[DFT (r2SCAN)] theta-copper dialuminide [I4/mcm]: magnetic moment per atom = 0.00 μB/atom